## half-Heusler HfRhSb (space group F-43m)
r²SCAN shifted to the HSE06 gap results
refractive index n (λ → ∞): 3.76
optical permittivity ε_opt: 14.1
n at 589 nm: 4.69
direct absorption onset at α = 1 μm⁻¹: 2.18 eV
computed absorption onset relative to the band gap: 0.71 eV
direct absorption onset at α = 10 μm⁻¹: 2.25 eV

## rhombohedral ordered BaTe₀.₅S₀.₅ (space group R3m)
r²SCAN+rVV10 shifted to the HSE06 gap results
refractive index n (λ → ∞): 2.25
optical permittivity ε_opt: 5.08
n at 589 nm: 2.42
Δn(λ → ∞): 0.079
birefringence at 589 nm: 0.098
direct absorption onset at α = 1 μm⁻¹: 2.72 eV